Formula, Case, Theory, Remark, Reaction threshold energy from thermochemistry at 0 K [eV]
the gas-phase dissociative ionization e⁻ + SiMeF → SiMe + F⁺ + 2 e⁻, -, r2SCAN-D4//ωB97X-D3(BJ), not checked against measurements, 23.73
gas-phase reaction e + WHCl → WCl + H⁺ + 2e, -, CCSD(T)//ωB97X-D3(BJ), not checked against measurements, 16.56
loss of O⁻ from AsO(OH) on gas-phase electron attachment to leave neutral As(OH), -, PBE0-D3(BJ)//ωB97X-D3(BJ), not checked against measurements, 4.03
gas-phase reaction e + AlH₂I → AlH₂ + I⁺ + 2e, -, CCSD(T)//ωB97X-D3(BJ), not checked against measurements, 13.84
gas-phase dissociative electron attachment e⁻ + HfCpF3 → HfCpF2⁻ + F, -, PBE0-D3(BJ)//ωB97X-D3(BJ), not checked against measurements, 6.14
gas-phase dissociative electron attachment e⁻ + GaMe2(OEt) → GaMe2⁻ + OEt, -, PBE0-D3(BJ)//ωB97X-D3(BJ), not checked against measurements; a structure keeps a stray imaginary mode, 2.95
the gas-phase dissociative electron attachment e⁻ + YCl2(OMe) → YCl2 + OCH3⁻, -, PBE0-D3(BJ)//ωB97X-D3(BJ), not checked against measurements, 3.47
the gas-phase dissociative ionization e⁻ + COI2 → CI2⁺ + O + 2 e⁻, -, ωB97M-V//ωB97X-D3(BJ), not checked against measurements, 15.61
gas-phase DEA pathway from SnF₃(NH₂) to the fragment anion NH₂⁻ and its neutral counterpart SnF₃, -, ωB97M-V//ωB97X-D3(BJ), not checked against measurements, 2.43
gas-phase ion-pair formation e⁻ + Rh(EtCp)(CO) → Rh(CO)⁺ + EtCp⁻ + e⁻, -, ωB97M-V//ωB97X-D3(BJ), not checked against measurements; a ground state's spin is unsure, 8.88
the gas-phase ion-pair formation e⁻ + GeCl3(Me-amd) → GeCl2(Me-amd)⁺ + Cl⁻ + e⁻, "Me-amd: N,N'-dimethylacetamidinato", B2GP-PLYP-D3(BJ)//ωB97X-D3(BJ), not checked against measurements, 6.03
gas-phase ion-pair formation e⁻ + Htriaz → (CH3)2CHNHNNC(CH3)2⁺ + H⁻ + e⁻, "parent molecule: 1,3-diisopropyltriazene", r2SCAN-D4//ωB97X-D3(BJ), not checked against measurements, 8.45
ion-pair production in the gas phase (e + GeO₂ → GeO⁺ + O⁻ + e), -, ωB97M-V//ωB97X-D3(BJ), "not checked against measurements; unsure, as CCSD(T) disagrees", 12.02
gas-phase ion-pair formation e⁻ + ZrCl4(thf) → ZrCl4⁻ + THF⁺ + e⁻, thf: tetrahydrofuran, PBE0-D3(BJ)//ωB97X-D3(BJ), not checked against measurements, 8.35
gas-phase dissociative ionization e⁻ + MoCl(PMe3) → Mo(PMe3) + Cl⁺ + 2 e⁻, -, ωB97M-V//ωB97X-D3(BJ), not checked against measurements; a ground state's spin is unsure, 18.04
the gas-phase dissociative ionization e⁻ + nPrNH2 → nPr⁺ (rearranged) + NH2 + 2 e⁻, parent molecule: propylamine, CCSD(T)//ωB97X-D3(BJ), -, 10.86
loss of Cl⁻ from HfCl₂Br on gas-phase electron attachment to leave neutral HfClBr, -, B2GP-PLYP-D3(BJ)//ωB97X-D3(BJ), not checked against measurements, 1.70
loss of Cl⁻ from RuF₂Cl on gas-phase electron attachment to leave neutral RuF₂, -, CCSD(T)//ωB97X-D3(BJ), not checked against measurements, -1.18
C₂F₅⁺ + H + 2e⁻ channel in electron ionization of gaseous C₂HF₅, parent molecule: pentafluoroethane, PBE0-D3(BJ)//ωB97X-D3(BJ), -, 13.47
gas-phase dissociative ionization e⁻ + InMe(OMe) → InMe + OCH3⁺ (rearranged) + 2 e⁻, -, r2SCAN-D4//ωB97X-D3(BJ), not checked against measurements, 9.34
the gas-phase dissociative ionization e⁻ + BOI → BO⁺ + I + 2 e⁻, -, CCSD(T)//ωB97X-D3(BJ), not checked against measurements, 16.54
the gas-phase dissociative ionization e⁻ + SiMe3(acac) → SiMe3 + acac⁺ (rearranged) + 2 e⁻, acac: acetylacetonato, ωB97M-V//ωB97X-D3(BJ), not checked against measurements, 12.57
gas-phase dissociative ionization e⁻ + ZrCl3(OSiMe3) → ZrCl2(OSiMe3)⁺ (rearranged) + Cl + 2 e⁻, -, B2GP-PLYP-D3(BJ)//ωB97X-D3(BJ), not checked against measurements, 11.68
gas-phase dissociative ionization e⁻ + MoOCl(NEtMe) → MoO(NEtMe)⁺ + Cl + 2 e⁻, -, ωB97M-V//ωB97X-D3(BJ), not checked against measurements; a ground state's spin is unsure, 11.52
gas-phase dissociative electron attachment e⁻ + TaEtCl4 → TaEtCl3 + Cl⁻, -, r2SCAN-D4//ωB97X-D3(BJ), not checked against measurements, 0.41
the gas-phase dissociative electron attachment e⁻ + ZrCl(NMe2) → Zr(NMe2)⁻ + Cl, -, B2GP-PLYP-D3(BJ)//ωB97X-D3(BJ), not checked against measurements; a ground state's spin is unsure; spin-contaminated, 4.94
gas-phase dissociative electron attachment e⁻ + SiEt2Cl2 → SiEt2Cl + Cl⁻, -, PBE0-D3(BJ)//ωB97X-D3(BJ), not checked against measurements, 1.33
the gas-phase ion-pair formation e⁻ + ZrH2F → ZrHF⁺ + H⁻ + e⁻, -, ωB97M-V//ωB97X-D3(BJ), not checked against measurements, 9.36
the gas-phase ion-pair formation e⁻ + SF5Br → SF5⁺ + Br⁻ + e⁻, -, ωB97M-V//ωB97X-D3(BJ), not checked against measurements, 8.20
the gas-phase dissociative ionization e⁻ + CHFBr2 → CHBr2 + F⁺ + 2 e⁻, -, B2GP-PLYP-D3(BJ)//ωB97X-D3(BJ), this method's mean absolute error is over its lab check's limit, 21.87
the gas-phase dissociative ionization e⁻ + Si(NCO)3 → Si(NCO)2 + NCO⁺ + 2 e⁻, -, PBE0-D3(BJ)//ωB97X-D3(BJ), not checked against measurements, 15.13
reaction W(OH)₄(g) + e⁻ → W(OH)₃⁻(g) + OH(g), -, CCSD(T)//ωB97X-D3(BJ), not checked against measurements, 3.44